At the r2SCAN level, a Ti₆NO₂(11-20) slab [P-31m, No. 162] (7.7 Å film) shows a mean distance to the nearest neighbour of 2.033 Å, a distance between the film's outermost nuclei of 6.398 Å and a shortest distance between two atoms of 1.966 Å.
At the r2SCAN level, a TiW₂NbO₈(100) slab [Cmmm, No. 65] (10.1 Å film) shows a mean distance to the nearest neighbour of 1.932 Å, a distance between the film's outermost nuclei of 9.271 Å and a shortest distance between two atoms of 1.846 Å.
According to HSE06, a Sc₂Se₃(010) slab [Fddd, No. 70] (8.0 Å film) has a mean distance to the nearest neighbour of 2.626 Å, a distance between the film's outermost nuclei of 6.284 Å and a shortest distance between two atoms of 2.592 Å.
According to HSE06, the (11-20) surface of HgZn2Se2Te [P3m1] (4.2 Å film) has a mean distance to the nearest neighbour of 2.460 Å, a distance between the film's outermost nuclei of 2.766 Å and a shortest distance between two atoms of 2.387 Å.
According to r2SCAN, a Pb₂SSe(110) slab [I4₁/amd, No. 141] (10.6 Å film) has a mean distance to the nearest neighbour of 2.883 Å, a distance between the film's outermost nuclei of 8.623 Å and a shortest distance between two atoms of 2.823 Å.
At the r2SCAN+D3(BJ) level, a nanosheet of CuV₂F₁₂ [P-1, No. 2] (2 layers) shows a mean distance to the nearest neighbour of 1.787 Å, a height between the outermost atoms of 15.38 Å and a mean spacing of the layers of 8.261 Å.
According to HSE06, a Ba₆PtS₅(010) slab [C2/m, No. 12] (13.4 Å film) has a mean distance to the nearest neighbour of 3.070 Å, a distance between the film's outermost nuclei of 11.08 Å and a shortest distance between two atoms of 3.035 Å.
According to r2SCAN, a hexagonal ZrO(10-10) slab (12.1 Å film) has a mean distance to the nearest neighbour of 2.183 Å, a distance between the film's outermost nuclei of 10.39 Å and a shortest distance between two atoms of 2.142 Å.
According to r2SCAN, an In₃Al₂P₄As(100) slab [C2, No. 5] (9.1 Å film) has a mean distance to the nearest neighbour of 2.407 Å, a distance between the film's outermost nuclei of 8.047 Å and a shortest distance between two atoms of 2.214 Å.
According to PBEsol, a (11-20) slab of CaCu₂Al (about 10 Å thick, with Ga for the outermost Al) has a mean distance to the nearest neighbour of 2.549 Å, a height between the outermost atoms of 8.344 Å and a distance from a replaced site to the nearest atom of the rest of the film of 2.452 Å.
At the r2SCAN level, a CaNi₄Sn₂(101) slab [I4/mcm, No. 140] (8.1 Å film) shows a mean distance to the nearest neighbour of 2.500 Å, a distance between the film's outermost nuclei of 7.324 Å and a shortest distance between two atoms of 2.297 Å.
At the r2SCAN level, an AuCu₄(010) slab [Immm, No. 71] (3.5 Å film) shows a mean distance to the nearest neighbour of 2.438 Å, a distance between the film's outermost nuclei of 2.753 Å and a shortest distance between two atoms of 2.394 Å.
At the PBEsol level, a (10-10) slab of PdAuSb₂ (about 15 Å thick, with As for the outermost Sb) shows a mean distance to the nearest neighbour of 2.685 Å, a height between the outermost atoms of 12.60 Å and a distance from a replaced site to the nearest atom of the rest of the film of 2.527 Å.
At the PBEsol level, a (110) slab of Ta₃Pt₄ (about 7 Å thick, with Mo for the outermost Ta) shows a mean distance to the nearest neighbour of 2.625 Å, a height between the outermost atoms of 4.634 Å and a distance from a replaced site to the nearest atom of the rest of the film of 2.575 Å.
According to HSE06, a CdS(101) slab [P4₂/mnm, No. 136] (10.7 Å film) has a mean distance to the nearest neighbour of 2.464 Å, a distance between the film's outermost nuclei of 9.030 Å and a shortest distance between two atoms of 2.426 Å.
According to r2SCAN, the (100) surface of TaMoO4 [Cmmm] (6.9 Å film) has a mean distance to the nearest neighbour of 1.953 Å, a distance between the film's outermost nuclei of 6.533 Å and a shortest distance between two atoms of 1.883 Å.
At the r2SCAN level, an Ag₂Se(010) slab [Pnma, No. 62] (4.8 Å film) shows a mean distance to the nearest neighbour of 2.515 Å, a distance between the film's outermost nuclei of 3.967 Å and a shortest distance between two atoms of 2.502 Å.
At the PBEsol level, a (100) slab of BaPdSn₃ (about 10 Å thick, with Ni for the outermost Pd) shows a mean distance to the nearest neighbour of 2.783 Å, a height between the outermost atoms of 7.525 Å and a distance from a replaced site to the nearest atom of the rest of the film of 2.438 Å.
At the r2SCAN level, a Ti₅Ni₆Al(001) slab [Immm, No. 71] (17.9 Å film) shows a mean distance to the nearest neighbour of 2.495 Å, a distance between the film's outermost nuclei of 16.32 Å and a shortest distance between two atoms of 2.410 Å.
According to r2SCAN, a Sc₃HfCu₂(110) slab [P4/mmm, No. 123] (9.0 Å film) has a mean distance to the nearest neighbour of 2.693 Å, a distance between the film's outermost nuclei of 7.125 Å and a shortest distance between two atoms of 2.623 Å.
According to r2SCAN, the (11-20) surface of ZrAuCu [P-6m2] (13.4 Å film) has a mean distance to the nearest neighbour of 2.689 Å, a distance between the film's outermost nuclei of 11.26 Å and a shortest distance between two atoms of 2.557 Å.
According to PBEsol, a Ti₅Co₄Al(101) slab [P4/mmm, No. 123] (11.3 Å film) has a mean distance to the nearest neighbour of 2.475 Å, a distance between the film's outermost nuclei of 10.57 Å and a shortest distance between two atoms of 2.333 Å.
According to r2SCAN, the (10-10) surface of TaCrAlC [P63mc] (5.1 Å film) has a mean distance to the nearest neighbour of 2.188 Å, a distance between the film's outermost nuclei of 5.983 Å and a shortest distance between two atoms of 1.980 Å.
According to HSE06, the (110) surface of In2AlP3 [Cmc21] (8.0 Å film) has a mean distance to the nearest neighbour of 2.416 Å, a distance between the film's outermost nuclei of 7.587 Å and a shortest distance between two atoms of 2.303 Å.